According to r²SCAN, monoclinic chromium diphosphide (C2/m, no. 12) has an imaginary part of the interband dielectric function at 0.5 eV of 7.7, an imaginary part of the interband dielectric function at 0.75 eV of 11, an imaginary part of the interband dielectric function at 1 eV of 11, an imaginary part of the interband dielectric function at 1.25 eV of 12, an imaginary part of the interband dielectric function at 1.5 eV of 13 and an imaginary part of the interband dielectric function at 2 eV of 12. At the r²SCAN level, trigonal BaCaPd2In2 (P-3m1, no. 164) shows an imaginary part of the interband dielectric function at 3 eV of 6.3 and an imaginary part of the interband dielectric function at 5 eV of 3.6. At the r²SCAN level, monoclinic NiBi2 (C2/m, no. 12) shows an imaginary part of the interband dielectric function at 0.5 eV of 66, an imaginary part of the interband dielectric function at 0.75 eV of 44, an imaginary part of the interband dielectric function at 1 eV of 37, an imaginary part of the interband dielectric function at 1.25 eV of 35, an imaginary part of the interband dielectric function at 1.5 eV of 31 and an imaginary part of the interband dielectric function at 2 eV of 26. According to r²SCAN, cubic Ru2ZrAl (Fm-3m, no. 225) has an imaginary part of the interband dielectric function at 3 eV of 11 and an imaginary part of the interband dielectric function at 5 eV of 15. According to r²SCAN, Sc2PdSi3 (P6/mmm) has an imaginary part of the interband dielectric function at 0.5 eV of 28, an imaginary part of the interband dielectric function at 0.75 eV of 26, an imaginary part of the interband dielectric function at 1 eV of 15, an imaginary part of the interband dielectric function at 1.25 eV of 21, an imaginary part of the interband dielectric function at 1.5 eV of 26 and an imaginary part of the interband dielectric function at 2 eV of 22. At the r2SCAN+rVV10 level, tetragonal Sr2Au3ZnSb4 (P-4m2, no. 115) shows an imaginary part of the interband dielectric function at 0.5 eV of 30, an imaginary part of the interband dielectric function at 0.75 eV of 19, an imaginary part of the interband dielectric function at 1 eV of 12, an imaginary part of the interband dielectric function at 1.25 eV of 8.7, an imaginary part of the interband dielectric function at 1.5 eV of 12 and an imaginary part of the interband dielectric function at 2 eV of 18. According to r²SCAN, hexagonal Y3AlN2 (P6_3/mmc, no. 194) has an imaginary part of the interband dielectric function at 3 eV of 6.2 and an imaginary part of the interband dielectric function at 5 eV of 5.7. At the r²SCAN level, rhombohedral Mg2RhGe (R3m, no. 160) shows an imaginary part of the interband dielectric function at 3 eV of 8.9 and an imaginary part of the interband dielectric function at 5 eV of 7.4.